With r2SCAN, we obtain for the NaAlGe(100) surface (#129) (12.4 Å film) a mean distance to the nearest neighbour of 2.731 Å, a distance between the film's outermost nuclei of 10.40 Å and a shortest distance between two atoms of 2.466 Å.
Calculations on a neutral missing titanium atom (site 1 of 3) in HfTiN2 (#1) (24-atom cell, from the pure elements) with SevenNet-0 (machine-learned potential) yield a formation energy of 3.13 eV.
With PBEsol, we obtain for rock-salt LuBi (Fm-3m) a density of states within about 0.2 eV of the Fermi level of 0.148 states/eV per atom and a mean Fermi velocity of 7.107 10⁵ m/s.
With PBE, we obtain for a molybdenum atom occupying a hafnium lattice site (next to 3 C and 3 N) in Hf2CN (#166) (under -0.5% of biaxial strain in the (0001) plane ({111} on the underlying cubic axes), 1 in 16) a density of states within about 0.4 eV of the Fermi level of 0.253 states/eV per atom.
Calculations on antimony(III) selenide (#62) with RPBE+D3 yield an electron effective mass of 0.18 m_e. As measured, it has an electron mass of 2.2 m_e.
With PBE, we obtain for the Sc2Ni2In(100) surface (#127) (3.5 Å film) (remark: doubtful: it includes the strain energy of another functional's geometry) a surface energy of 1.41 J/m2.
Calculations on the SnCSi(11-20) surface (#156) (5.5 Å film) with SevenNet-0 (machine-learned potential) yield a surface energy of 0.81 J/m2.
With MACE-MPA-0 (machine-learned potential), we obtain for neutral oxygen at an interstitial site in TaPtS2Se2 (#164) (24-atom cell, from the pure elements) (remark: doubtful: it includes the strain energy of another functional's geometry) a formation energy of 0.37 eV.
Calculations on a neutral missing indium atom (site 1 of 4) in In4Ga3AlN8 (#8) (32-atom cell, from the pure elements) with PBEsol yield a formation energy of 6.35 eV.
With PBEsol+D3(BJ), we obtain for the B1 zinc(II) oxide(110) surface (6.0 Å film) an electron affinity of 5.28 eV. Experimentally, ZnO (P63mc) has an electron affinity of 4.3 eV (quoted as conduction band energy).
With r2SCAN, we obtain for a neutral P-on-As antisite in K4ZnPAs (R3m) (28-atom cell) a mean outward shift of the defect site's first shell of neighbours of -0.071 Å and a largest shift of a host atom of 0.071 Å.
Calculations on a neutral missing oxygen atom (site 1 of 2) in LuGaAl2O6 (#146) (40-atom cell) with r2SCAN yield a mean outward shift of the defect site's first shell of neighbours of -0.094 Å and a largest shift of a host atom of 0.586 Å.